Computed values

the gas-phase abstraction Ru(chd)(CO)3 + Br → Ru(cyclo[CH2CHCHCHCHCH])(CO)3 + HBr, chd: 1,3-cyclohexadiene by ωB97M-V//ωB97X-D3(BJ) (remark: this method missed its lab check on activation energies; the saddle lies below the separated products) => enthalpy barrier at 298 K with respect to the free reactants on the doublet potential energy surface -5.4 kJ mol⁻¹
gas-phase abstraction Ta((CH3)3CN)(N(CH3)2)3 + CH3 → Ta((CH3)3CN)(CH3NCH2)(N(CH3)2)2 + CH4 by PW6B95-D3(BJ)//ωB97X-D3(BJ) (remark: the same calculation in ωB97M-V missed its lab check on activation energies) => enthalpy barrier at 298 K with respect to the free reactants on the doublet potential energy surface 22.0 kJ mol⁻¹
gas-phase ligand-exchange reaction RuCl4 + SiH2Cl2 → RuHCl3 + SiHCl3 by ωB97M-V//ωB97X-D3(BJ) (remark: not checked against measurements; a ground state's spin is unsure) => activation enthalpy at 298 K relative to the separated reactants on the singlet surface 59.2 kJ mol⁻¹
gas-phase abstraction Al(CH3CH(CH3)O)(CH3)2 + Cl → Al(CH3CH(CH3)O)(CH2)(CH3) + HCl by ωB97M-V//ωB97X-D3(BJ) (remark: this method missed its lab check on activation energies; the saddle lies below the separated products) => enthalpy barrier at 298 K with respect to the free reactants on the doublet potential energy surface -32.7 kJ mol⁻¹
the gas-phase protolysis TiCl4 + CH3SH → Ti(CH3S)Cl3 + HCl by PBE0-D3(BJ)//ωB97X-D3(BJ) (remark: the same calculation in ωB97M-V missed its lab check on activation energies) => activation enthalpy at 298 K relative to the separated reactants on the singlet surface 57.1 kJ mol⁻¹
vapor-phase conversion of Ti(CH3)Cl3 to Ti(CH3CH(CH3)O)(CH3)Cl2 by protonolysis with CH3CH(CH3)OH (byproduct HCl) by PW6B95-D3(BJ)//ωB97X-D3(BJ) (remark: the same calculation in ωB97M-V missed its lab check on activation energies) => activation enthalpy at 298 K relative to the separated reactants on the singlet surface 11.0 kJ mol⁻¹
gas-phase formation of Al(CH3)(PH2)Cl and CH4 from Al(CH3)2Cl and PH3 by protonolysis by r²SCAN-D4//ωB97X-D3(BJ) (remark: the same calculation in ωB97M-V missed its lab check on activation energies) => activation enthalpy at 298 K relative to the separated reactants on the singlet surface 67.7 kJ mol⁻¹
gas-phase oxidative addition Ru(cymene) + CH3OH → RuH(cymene)(CH3O), cymene: p-cymene by PBE0-D3(BJ)//ωB97X-D3(BJ) (ωB97X-V for some structures) (remark: the same calculation in ωB97M-V missed its lab check on activation energies) => activation enthalpy at 298 K relative to the separated reactants on the singlet surface -12.4 kJ mol⁻¹
the gas-phase protolysis Cu(dmap)2 + N2H4 → Cu(NH2NH)(dmap) + Hdmap, Hdmap: 1-dimethylamino-2-propanol, dmap: 1-dimethylamino-2-propoxide by r²SCAN-D4//ωB97X-D3(BJ) (remark: the same calculation in ωB97M-V missed its lab check on activation energies; the saddle lies below the separated products) => enthalpy barrier at 298 K with respect to the free reactants on the doublet potential energy surface 20.1 kJ mol⁻¹
the gas-phase protolysis BCl2I + HI → BClI2 + HCl by CCSD(T)//ωB97X-D3(BJ) (remark: the same calculation in ωB97M-V missed its lab check on activation energies; its basis overbinds saddles with such heavy atoms, so the barrier is probably too low) => activation enthalpy at 298 K relative to the separated reactants on the singlet surface 100.4 kJ mol⁻¹
gas-phase formation of WCl4F2 and HCl from WCl5F and HF by protonolysis by r²SCAN-D4//ωB97X-D3(BJ) (remark: the same calculation in ωB97M-V missed its lab check on activation energies) => activation enthalpy at 298 K relative to the separated reactants on the singlet surface 60.9 kJ mol⁻¹
the gas-phase protolysis BBr2I + HI → BBrI2 + HBr by ωB97M-V//ωB97X-D3(BJ) (remark: this method missed its lab check on activation energies) => activation enthalpy at 298 K relative to the separated reactants on the singlet surface 94.8 kJ mol⁻¹
gas-phase formation of NbCl2I3 and HCl from NbCl3I2 and HI by protonolysis by PBE0-D3(BJ)//ωB97X-D3(BJ) (remark: the same calculation in ωB97M-V missed its lab check on activation energies) => activation enthalpy at 298 K relative to the separated reactants on the singlet surface 12.7 kJ mol⁻¹
gas-phase protolysis Ti(N(CH3)2)2Cl2 + HCOOH → Ti(N(CH3)2)2(HCOO)Cl + HCl by r²SCAN-D4//ωB97X-D3(BJ) (remark: the same calculation in ωB97M-V missed its lab check on activation energies; the saddle lies below the separated products; a lower saddle may exist) => activation enthalpy at 298 K relative to the separated reactants on the singlet surface -7.2 kJ mol⁻¹
gas-phase ligand-exchange reaction RuOF4 + SiH(CH3)3 → RuH(O)F3 + SiF(CH3)3 by PBE0-D3(BJ)//ωB97X-D3(BJ) (remark: not checked against measurements; a lower saddle may exist) => activation enthalpy at 298 K relative to the separated reactants on the singlet surface 17.5 kJ mol⁻¹
gas-phase abstraction Nb((CH3)3CN)(N(CH3)2)3 + CH3 → Nb(CH3C(CH2)(CH3)N)(N(CH3)2)3 + CH4 by PBE0-D3(BJ)//ωB97X-D3(BJ) (remark: the same calculation in ωB97M-V missed its lab check on activation energies) => enthalpy barrier at 298 K with respect to the free reactants on the doublet potential energy surface 38.9 kJ mol⁻¹
gas-phase formation of W(NH2NH)(CH3)5 and CH4 from W(CH3)6 and N2H4 by protonolysis by PW6B95-D3(BJ)//ωB97X-D3(BJ) (remark: the same calculation in ωB97M-V missed its lab check on activation energies) => activation enthalpy at 298 K relative to the separated reactants on the singlet surface 51.3 kJ mol⁻¹
the gas-phase protolysis SiCl(CH3)3 + HBr → SiBrCl(CH3)2 + CH4 by CCSD(T)//ωB97X-D3(BJ) (remark: the same calculation in ωB97M-V missed its lab check on activation energies; its basis overbinds saddles with such heavy atoms, so the barrier is probably too low) => activation enthalpy at 298 K relative to the separated reactants on the singlet surface 153.1 kJ mol⁻¹
the gas-phase silylation Rh(CH2CHCH2)3 + Si2Cl6 → Rh(CH2CHCH2)2(SiCl3) + SiCl3CH2CHCH2 by ωB97M-V//ωB97X-D3(BJ) (remark: not checked against measurements; part of the path wasn't followed, so the barrier may be higher) => activation enthalpy at 298 K relative to the separated reactants on the singlet surface 106.9 kJ mol⁻¹
gas-phase formation of B(CH3)2(NHNH2) and CH4 from B(CH3)3 and N2H4 by protonolysis by CCSD(T)//ωB97X-D3(BJ) (remark: the same calculation in ωB97M-V missed its lab check on activation energies) => activation enthalpy at 298 K relative to the separated reactants on the singlet surface 84.8 kJ mol⁻¹
SiH2I2 + SiHCl → SiH2ISiHClI (insertion, gas phase) by PBE0-D3(BJ)//ωB97X-D3(BJ) (remark: the same calculation in ωB97M-V missed its lab check on activation energies) => activation enthalpy at 298 K relative to the separated reactants on the singlet surface -42.0 kJ mol⁻¹
gas-phase ligand-exchange reaction HfI4 + SiH2Cl2 → HfHI3 + SiHCl2I by r²SCAN-D4//ωB97X-D3(BJ) (remark: not checked against measurements; the saddle lies below the separated products) => activation enthalpy at 298 K relative to the separated reactants on the singlet surface 101.6 kJ mol⁻¹
gas-phase protonolysis Nb(N(CH3)2)5 + H2O2 → Nb(N(CH3)2)4(OOH) + HN(CH3)2 by PW6B95-D3(BJ)//ωB97X-D3(BJ) (remark: the same calculation in ωB97M-V missed its lab check on activation energies; part of the path wasn't followed, so the barrier may be higher) => activation enthalpy at 298 K relative to the separated reactants on the singlet surface -22.2 kJ mol⁻¹
the gas-phase protolysis GeH2(NH2)2 + NH3 → GeH(NH2)3 + H2 by PW6B95-D3(BJ)//ωB97X-D3(BJ) (remark: the same calculation in ωB97M-V missed its lab check on activation energies) => activation enthalpy at 298 K relative to the separated reactants on the singlet surface 158.9 kJ mol⁻¹
vapor-phase conversion of ReF6 to Re(CH3CH(CH3)O)F5 by protonolysis with CH3CH(CH3)OH (byproduct HF) by r²SCAN-D4//ωB97X-D3(BJ) (remark: the same calculation in ωB97M-V missed its lab check on activation energies; strong spin-orbit coupling is left out) => enthalpy barrier at 298 K with respect to the free reactants on the doublet potential energy surface 17.6 kJ mol⁻¹
gas-phase formation of SnI4 and CH4 from Sn(CH3)I3 and HI by protonolysis by ωB97M-V//ωB97X-D3(BJ) (remark: this method missed its lab check on activation energies) => activation enthalpy at 298 K relative to the separated reactants on the singlet surface 148.3 kJ mol⁻¹
gas-phase formation of MoOClF3 and HCl from MoOCl2F2 and HF by protonolysis by ωB97M-V//ωB97X-D3(BJ) (remark: this method missed its lab check on activation energies) => activation enthalpy at 298 K relative to the separated reactants on the singlet surface 19.3 kJ mol⁻¹
vapor-phase conversion of In(CH3)3 to In(CH3N(CH3)NH)(CH3)2 by protonolysis with (CH3)2NNH2 (byproduct CH4) by CCSD(T)//ωB97X-D3(BJ) (remark: the same calculation in ωB97M-V missed its lab check on activation energies; its basis overbinds saddles with such heavy atoms, so the barrier is probably too low) => activation enthalpy at 298 K relative to the separated reactants on the singlet surface 51.8 kJ mol⁻¹
gas-phase formation of NbH2Cl3 and HCl from NbHCl4 and H2 by protonolysis by ωB97M-V//ωB97X-D3(BJ) (remark: this method missed its lab check on activation energies) => activation enthalpy at 298 K relative to the separated reactants on the singlet surface 123.5 kJ mol⁻¹
silylation channel of the gas-phase SiH3N(CH3)2 + Si2Cl6 reaction leading to CH3N(CH3)SiH2SiCl3 + SiHCl3 by PBE0-D3(BJ)//ωB97X-D3(BJ) (remark: not checked against measurements) => activation enthalpy at 298 K relative to the separated reactants on the singlet surface 181.5 kJ mol⁻¹
gas-phase protolysis MoH2(EtCp)2 + HI → MoH(EtCp)2I + H2 by PBE0-D3(BJ)//ωB97X-D3(BJ) (remark: the same calculation in ωB97M-V missed its lab check on activation energies) => activation enthalpy at 298 K relative to the separated reactants on the singlet surface 64.0 kJ mol⁻¹
gas-phase ligand-exchange reaction Sn(CH3)4 + GeH4 → SnH(CH3)3 + GeH3CH3 by CCSD(T)//ωB97X-D3(BJ) (remark: not checked against measurements; its basis overbinds saddles with such heavy atoms, so the barrier is probably too low) => activation enthalpy at 298 K relative to the separated reactants on the singlet surface 281.2 kJ mol⁻¹